Calculated properties

compound	symmetry	case	functional	result
C3Mg2(100)	Pnnm, orthorhombic	15.8 Å thick	r2SCAN+D4	ionization potential 4.93 eV
RhRuTiZn(110)	P4mm, tetragonal	4.3 Å thick	DFT (LDA)	work function 4.58 eV